Compound & Space group & Case & Method & Remark & Result \\
\hline
platinum ditelluride & P-3m1 & Zr_Pt, 1 in 9 & DFT (PBEsol) & - & lattice parameter a 4.025 Å; unit cell dimension c 5.376 Å; avg. dopant–NN distance (6 neighbors) 2.844 Å; per-atom volume change ΔV/V_0 2.751 % \\
ordered In0.8Ga0.2P0.8Sb0.2 (010) surface & Imm2 & 6.3 Å film & DFT (r2SCAN) & - & specific surface energy 0.68 J m-2 \\
Mo2W3V3 (100) surface & Immm & 7.7 Å film & hybrid DFT (HSE06) & doubtful: it includes the strain energy of another functional's geometry & specific surface energy 3.76 J m-2 \\
Al3N2As & I-4m2 & Se substituting for As, under -0.75% of biaxial strain in the (001) plane (on the ordered crystal's own axes), 20% Se & HISS & - & D(E) averaged from about 0.4 eV below to about 0.4 eV above E_F 0.090 states/eV per atom \\
TiZrN & Pmmn & P_N, 1 in 8 & AM05 & doubtful: it includes the strain energy of another functional's geometry & ΔE_sub 2.61 eV \\
NiMg7O8 & P4/mmm & - & hybrid DFT (HSE06) & - & calculated largest energy gap near the Fermi level 3.546 eV; calculated ε(lowest unoccupied) − ε(highest occupied) 3.546 eV; max. atomic spin moment m_s 1.730 μ_B \\
Ti4Fe2As3 & Amm2 & - & DFT (LDA) & - & D(E) averaged from about 0.2 eV below to about 0.2 eV above E_F 0.852 states/eV per atom; spin polarization P close to the Fermi level -24.52 %; max. atomic spin moment m_s 1.750 μ_B \\
SrPuO₄ & R3̄m, #166 & substitutional Nb on the Pu site, 1 of 4 replaced & DFT (PBEsol) & doubtful & D(E) averaged from about 0.4 eV below to about 0.4 eV above E_F 0.348 states/eV per atom; spin polarization P close to the Fermi level 96.54 % \\
Zr8C5N3 & R-3m & Cl substituting for N, 1 in 6 & GAM & doubtful: it includes the strain energy of another functional's geometry & ΔE_sub 2.45 eV \\
Hf4TaSSe9 & P1 & neutral Ta-on-Hf antisite (site 3 of 4), 30-atom cell, from the pure elements & DFT (r2SCAN) & doubtful: it includes the strain energy of another functional's geometry & E_f 1.88 eV \\
Al5Co6Ge & Cmmm & - & DFT (PBEsol) & without LO-TO splitting & highest-frequency Γ mode without LO–TO splitting 390 cm⁻¹ \\
ε-indium(II) selenide & - & Ag_In (site 1 of 2), 1 in 16 & r2SCAN+D3(BJ) & - & lattice parameter a 4.060 Å; unit cell dimension c 16.39 Å; avg. dopant–NN distance (4 neighbors) 2.600 Å; per-atom volume change ΔV/V_0 -1.107 % \\
Zr2HfAl4C6 & R-3m & neutral V_C (next to 3 Al and 3 Zr), 52-atom cell, from the pure elements & r2SCAN+SOC & doubtful: it includes the strain energy of another functional's geometry & E_f 1.19 eV \\
GaZn4Ba5 & P4/mmm & - & MACE-MPA-0 (machine-learned potential) & - & lowest optical-branch frequency at the BZ center (negative for an imaginary mode) 29.19 cm⁻¹ \\
nickel metasilicate (001) surface & C2/c & 4.9 Å film & PBEsol+DMFT & - & maximum long-time d-shell magnetic moment in the paramagnetic phase 1.907 μ_B; largest equal-time local magnetic moment of any d shell 1.932 μ_B \\
YAu3Ga2 & C2/m & (110) surface, 8.5 Å film & hybrid DFT (HSE06) & - & workfunction 3.94 eV \\